Computed values

r2SCAN meta-GGA predicts that Al on Si's site next to interstitial C in 4H-SiC (P63mc) (4H polytype, charge +1, Cs symmetry, local vibrational mode: the only one, mainly a stretch of C-C) has a fractional contribution of the defect's carbon atom to the kinetic energy of the mode of 0.50, a proportion of the vibrational mode's kinetic energy localised on one carbon atom 1.25 Å from the defect's carbon of 0.49 and a vibration angle of the defect's C atom with respect to the c-axis of 38 °.

transition-state theory on CCSD(T)//PBE0-D3(BJ) gives the gas-phase reaction ZnCl2 + H2S → ZnCl(SH) + HCl (remark: not checked against measurements; the barrier from the reactants' complex may be much higher) a log10 of the pseudo-first-order rate constant in s⁻¹ at 100 Pa of co-reactant and 200 °C of 0.1, a log10 of the pseudo-first-order rate constant in s⁻¹ at 100 Pa of co-reactant and 300 °C of 0.7 and a log10 of the pseudo-first-order rate constant in s⁻¹ at 100 Pa of co-reactant and 400 °C of 1.2.

DFT (PBEsol) gives hexagonal Si₃N₄ (No. 176) (β-Si₃N₄ structure, uniaxial compression along [101̄0], all other stress components relaxed) a true compressive stress at 11% compression of 25.4 GPa, a true compressive stress at 12% compression of 24.8 GPa and a true compressive stress at 14% compression of 21.5 GPa.

DFT (PBEsol) predicts that a fully strained (unrelaxed in-plane) epitaxial Fe layer on V(100) (remark: the same calculation in r2SCAN+rVV10 missed its lab check on wetting) has a wetting energy per atom for monolayer 1 (relative to unstrained bulk metal, negative if wetting is favorable) of -0.13 eV, an energy per atom to add ML 2, referenced to strain-free bulk metal of 0.02 eV, an energy per atom to add ML 3, referenced to strain-free bulk metal of 0.04 eV, a Δγ = (E_ML/sub − E_sub − N E_bulk)/A of -0.24 J m-2, a cohesive energy per atom of the first monolayer on the substrate, including film–substrate bonding, vs. free atoms (positive = bound) of 5.79 eV and a burial energy per atom of the first monolayer, below the substrate's top layer of -0.05 eV.

one-shot HSE06 on r2SCAN+rVV10 orbitals and geometries predicts that an isolated slab with 3 metal-atom layers built from bulk Fm-3m ZrO₂ in the (110) orientation (clean surface, symmetry-constrained) (remark: this method missed its lab check; keeps its phase only while its symmetry is held; the k-mesh can miss a band edge) has an ionisation energy from the bulk band edge (mean of both faces) of 6.31 eV.

ωB97X-D3(BJ) gives gaseous Ga(OEt)2 (name: diethoxogallium) a Hirshfeld charge on Ga of 0.44 e, a Hirshfeld charge on each ethoxo ligand of -0.22 e, a Hirshfeld spin population on the Ga atom of 0.68 and a Hirshfeld spin population on each ethoxo ligand of 0.16.

r2SCAN meta-GGA predicts that an O atom (bonded to 3 In and 1 Zn; 3.62 Å from the defect) at an O vacancy holding one H (charge +1; as H on metal; the missing O was bonded to 1 In, 1 Ga and 1 Zn; nearest metals Ga at 1.7 Å, Zn at 2.1 Å, In at 2.1 Å, In at 3.6 Å and In at 3.8 Å) in amorphous mixed oxide of indium, gallium and zinc in the atomic proportions 2:1:1 (remark: such values missed their lab check; a learned potential made the glass) has a C_Q (e²qQ/h) of ¹⁷O of 3.10 MHz and an EFG tensor asymmetry of 0.78.

ωB97M-V//PBE0-D3(BJ) predicts that the gas-phase reaction Hf(tBu)(NMe2)3 → Hf(NMe2)3 + tBu (remark: not checked against measurements) has a reaction enthalpy for bond cleavage at 298 K of 288.3 kJ mol⁻¹, a reaction free energy at 298 K and 1 bar of 227 kJ mol⁻¹, a reaction free energy at 500 K and 1 bar of 184 kJ mol⁻¹ and a reaction free energy at 700 K and 1 bar of 143 kJ mol⁻¹.

LAK on r2SCAN geometries gives an H atom (neighbours Ga at 1.68 Å (which has 4 O), In at 1.97 Å (5 O); nearest O at 2.51 and 2.56 Å) at an O vacancy holding two H (charge +2; as one H on metal and a hydroxyl; the missing O was bonded to 1 In and 2 Ga; nearest metals Ga at 2.0 Å, In at 2.0 Å, Ga at 2.5 Å, Zn at 3.5 Å and Ga at 3.5 Å) in amorphous mixed oxide of indium, gallium and zinc in the atomic proportions 2:3:1 (remark: such values missed their lab check, which had only other elements; a learned potential made the glass) a ²H quadrupole coupling C_Q (eQV_zz/h) of 0.067 MHz and an EFG tensor asymmetry of 0.25.

LAK on r2SCAN geometries predicts that an O atom (bonded to 1 In and 3 Zn; 3.78 Å from the defect) at an O vacancy (charge 0; the missing O was bonded to 2 In and 1 Ga; nearest metals In at 1.7 Å, In at 2.3 Å, Ga at 2.4 Å, Ga at 3.1 Å and Zn at 3.5 Å) in amorphous mixed oxide of indium, gallium and zinc in the atomic proportions 3:1:2 (remark: such values missed their lab check; a learned potential made the glass; it may ionize in a larger cell) has a C_Q (e²qQ/h) of ¹⁷O of 2.88 MHz.

transition-state theory on rev-vdW-DF2//r2SCAN+rVV10 predicts that the etch step (*Ge)(*GeH)(*Si)Si(OH) + H2O(g) → (*Ge)(*Si)Si(OH)2 + *GeH2 (H2O breaking the Si-Ge dimer bond) on H-terminated Si₀.₅Ge₀.₅(100)-(2×1) with one H per dimer atom (initial d(Si–O) = 1.66 Å, d(Si–Si) = 2.36 Å, d(Si–Ge) = 2.40 and 2.46 Å at the reacting Si, 2.46 Å bond cleaved, 1.22 nm² supercell) (remark: r2SCAN+rVV10 missed its lab check on barriers; one random arrangement of the alloy) has a log10 of the elementary-step rate per free surface site in s⁻¹ from the gas at p = 1 Torr and T = 25 °C of -9.6, a log10 of the elementary-step rate per free surface site in s⁻¹ from the gas at p = 1 Torr and T = 250 °C of -4.4, a log10 of the elementary-step rate per free surface site in s⁻¹ from the gas at p = 1 Torr and T = 600 °C of -1.5, a log10 of the forward rate constant (s⁻¹) at 25 °C, starting from the adsorbed reactant of -6.1, a log10 of the forward rate constant (s⁻¹) at 250 °C, starting from the adsorbed reactant of 1.7 and a log10 of the forward rate constant (s⁻¹) at 600 °C, starting from the adsorbed reactant of 5.9.

r2SCAN on r2SCAN+rVV10 geometries predicts that a C atom (bonded to 3 H and C) of gaseous trichloro(propyl)silane (Si(nPr)Cl3) (free molecule) has a net Bader charge of the carbon atom in the ground state of 0.08 e and an atoms-in-molecules (AIM) charge on C with the core vacancy present and its charge counted of -1.10 e.

r2SCAN meta-GGA predicts that Ge on N's site at the I1 stacking fault on (0001) in AlN (P63mc) (charge -1) has a Bader charge on Ge at the site closest to the fault plane of -2.82 e, a distance between germanium and its closest atom, for Ge on the site nearest the fault plane of 2.203 Å, a net atomic charge of Ge from Bader analysis, far from the fault of -2.83 e and a shortest interatomic distance to Ge at a site far from the fault of 2.197 Å.

harmonic transition-state theory on optB88-vdW//rev-vdW-DF2 predicts that CH₄ dissociation to CH₃ + H on Mo(110) with 7.1 preadsorbed CH₃ per nm² (in-plane cell area 1.12 nm²) (remark: the same calculation in rev-vdW-DF2 missed its lab check on clean surfaces' barriers; the layer rearranges into a higher form than its reference, and a lower one may exist) has a log10 of the rate constant of the forward reaction in s⁻¹ at 200 °C of -1.1, a log10 of the rate constant of the forward reaction in s⁻¹ at 300 °C of 0.8, a log10 of the rate constant of the forward reaction in s⁻¹ at 400 °C of 2.2, a common logarithm of the rate constant of the back reaction in s⁻¹ per site, at 300 °C and unit coverages of 4.2 and a log₁₀ of the reaction probability per gas-surface collision at 300 °C, without blocking by the layer of -11.3.

LAK + Boltzmann transport with a constant mean free path gives monoclinic Bi₄I (No. 12) (r²SCAN geometry, b < c < a setting) (remark: the same calculation in r2SCAN missed its lab check; without dispersion, so weakly bound layers or chains may lie too far apart; the mean Hall coefficient's sign depends on the scattering that is assumed; so anisotropic that a polycrystal's value can lie far from the mean) a 295 K ordinary Hall coeff. (low field, avg. over directions, − for electrons, + for holes) of 20.4 ×10⁻¹⁰ m³/C.

B2GP-PLYP-D3(BJ)//ωB97X-D3(BJ) gives the gas-phase ion-pair formation e⁻ + EtC≡CEt → CH3CH2CCCH2CH2⁺ (rearranged) + H⁻ + e⁻ (parent molecule: 3-hexyne) (remark: not checked against measurements) a reaction threshold energy from thermochemistry at 0 K of 10.22 eV.

RPBE+D4 predicts that Si substituting for Mo at the coincidence interface of tetragonal MoSi2(110) with two sheets of graphene (1 antisite/0.71 nm², 4:13 surface cells, 13.9° twist, 2.1% and 1.8% graphene strain) (remark: not checked against measurements; an idealized interface, with no sites tried inside the graphene) has a minimum segregation energy over all sites, relative to a substitutional site in bulk MoSi₂ (negative if bound) of -4.14 eV.

RPBE + Boltzmann transport with electron-phonon scattering gives AuCu3-type YSn₃ (No. 221) (remark: the same calculation in r2SCAN missed its lab check on Hall coefficients for a constant mean free path; may not be converged; the functionals disagree on the Hall coefficient's sign; the phonons aren't converged) an ordinary Hall effect (OHE) coefficient at 295 K (weak field, negative for electrons) of 0.065 ×10⁻¹⁰ m³/C and a μ_Hall (T = 295 K, e-ph scattering only) of 0.25 cm²/Vs.

PBE0-D3(BJ) predicts that gaseous GeMe3Et has a dipole moment μ of 0.10 D, an energy of the highest occupied molecular orbital of -7.57 eV, a computed HOMO–LUMO gap of 7.31 eV, a zero-point vibrational energy (ZPVE) of 459.5 kJ mol⁻¹, a S°(298 K) of 424 J/(mol K) and a wavenumber of the strongest IR-active mode in the harmonic approximation of 837 cm^-1.

r2SCAN+rVV10//rev-vdW-DF2 gives HfHNCl* → HfHN* + Cl* on Hf/N-terminated HfN(100) (remark: this method puts whole depositions too far uphill; the program warned about an electronic state) a Δ_rE for separately adsorbed species of 0.50 eV.

r2SCAN+rVV10 predicts that the reaction W(CO)6 → W(CO)5* + CO on amorphous Al₂O₃ surface bearing 7.2 OH groups per nm² (A = 1.11 nm² per cell) (remark: one patch of a glass that a learned potential made; other bonds change too; the slab has a lower form) has a QTAIM charge of the reacting O atom at the transition state of -1.40 e, a QTAIM charge of the reacting W atom at the transition state of 1.68 e and a QTAIM charge of the reacting C atom at the transition state of 1.06 e.

HSE06 ΔSCF on HSE06+D3(BJ) geometries gives an O atom (bonded to 4 Hf at 2.12 to 2.43 Å; 3.1 Å into the amorphous HfO2 from the interface) in a stack of HfO₂ (amorphous) on MoS₂ (monolayer) (remark: atoms' shifts narrowly missed their lab check; one small model of the interface) a core-level shift (CLS) of O 1s from its mean binding energy at interior sites of the amorphous HfO₂ of 0.04 eV.

scalar-relativistic r2SCAN gives an isolated pair of neutral B and Sb atoms (lowest electronic state found, spin-unrestricted) a ⟨S²⟩(R = 0.9 Å) of 0.00, a ⟨S²⟩(R = 1 Å) of 0.00, a ⟨S²⟩(R = 1.1 Å) of 0.00, a ⟨S²⟩(R = 1.2 Å) of 0.00, a ⟨S²⟩(R = 1.3 Å) of 0.00 and a ⟨S²⟩(R = 1.4 Å) of 0.00.

r2SCAN with HSE06 band edges gives interstitial H in Si2CN4 (Aea2) (in the growth that favours it most, with chemical potentials relative to the elements of -0.71 eV for H) (remark: a lower state may be missing; not checked against measurements) an energy of formation for net charge +1 with the electron chemical potential at the VBM of -0.95 eV, an energy of formation for net charge -1 with the electron chemical potential at the VBM of 4.61 eV and a formation energy for E_F in the middle of the band gap of 1.72 eV.

r2SCAN+rVV10 gives an unsupported 8-cation-layer HfO₂ (010) slab cleaved from the centrosymmetric orthorhombic Pbcn phase (indices based on a 4.9 × 5.7 × 5.2 Å unit cell, bare surfaces) (remark: not checked against measurements; the k-mesh can miss a band edge) an average ionization potential of the two surfaces of 7.30 eV, a mean of the top- and bottom-surface EAs of 2.64 eV and a computed band gap (counting any surface states) of 4.7 eV.

rev-vdW-DF2 predicts that Mo_W in W(100) (site depth 3.1 Å) (remark: this method missed its lab check on pure metals) has a substitution energy of Mo for W relative to bulk Mo and bulk W of -0.02 eV and a segregation energy relative to the equivalent site 4.6 Å below the surface (negative if this site is favored) of 0.02 eV.

PBE0-D3(BJ)//ωB97X-D3(BJ) gives the electron-induced heterolytic cleavage SiCl(NH₂)₃ → Si(NH₂)₃⁺ + Cl⁻ in the gas phase (remark: not checked against measurements) a reaction threshold energy from thermochemistry at 0 K of 6.90 eV.

RPBE//rev-vdW-DF2 predicts that the reaction Ru(C2H5)Cp(CO)2* → Ru(CH3CH)Cp(CO)2* + H* on Ru(0001) precovered with 7.5 H per nm² (in-plane cell area 1.59 nm²) has an intrinsic activation energy of the surface step, from the adsorbed reactant of 0.42 eV, an apparent activation energy relative to the gas-phase reactant of 0.38 eV and a ΔE_a,app (covered − clean), with gas-phase reference states of 0.26 eV.

r2SCAN+rVV10 with HSE06 band edges gives Si on the As site (SiAs) in cubic InAs (No. 216) (best-case growth conditions for incorporation, μ_Si = 0 eV and μ_As = -0.72 eV with the elemental standard states as zero) (remark: not checked against measurements) an energy of formation for net charge +1 with the electron chemical potential at the VBM of 1.91 eV, an energy of formation for net charge -1 with the electron chemical potential at the VBM of 1.30 eV and a formation energy for E_F in the middle of the band gap of 1.09 eV.

PBEsol + Boltzmann transport gives CsCl-type RhAl(110) surface with an annealed, randomly deposited C coverage of 8.0 nm⁻² (averaged over 2 independent structures, in-plane cell area 100 Å²) (remark: the same calculation in r2SCAN missed its lab check on pure metals; a wider cell would probably scatter more) a 1 - p (0 for a specular surface) of 0.672, a thickness-normalized surface resistivity contribution, Δρ·t per surface, thick film, current-direction average of 18.61 μΩ cm nm, a surface-scattering contribution to the resistivity–thickness product per surface, thick-film limit, current along [001] of 23.45 μΩ cm nm and a surface-scattering contribution to the resistivity–thickness product per surface, thick-film limit, current along [11̄0] of 13.75 μΩ cm nm.

r2SCAN+rVV10 gives Sb_5 cluster on α-cristobalite SiO₂(101) with 4.9 single silanols per nm² (most favorable adsorption geometry found, cluster unreacted with the surface) (remark: this method missed its lab check) an average adatom–adatom binding energy per atom of the cluster, isolated-adatom reference (positive = attractive) of 2.06 eV, an adatom detachment energy (one atom, final state an isolated adatom) of 1.50 eV, a binding energy per atom relative to free atoms (positive = bound) of 2.25 eV and an E_3 + E_2 − E_N (adsorbed clusters, N the total number of atoms) of 2.33 eV.

HSE06 on r2SCAN geometries gives an O atom (bonded to 4 In; 3.60 Å from the defect) at interstitial H (charge +1; as a hydroxyl; nearest metals Ga at 2.4 Å, Zn at 2.7 Å, In at 2.7 Å, Ga at 2.8 Å and In at 3.0 Å) in amorphous mixed oxide of indium, gallium and zinc in the atomic proportions 1:2:1 (remark: such values missed their lab check; a learned potential made the glass) a C_Q (e²qQ/h) of ¹⁷O of 2.34 MHz.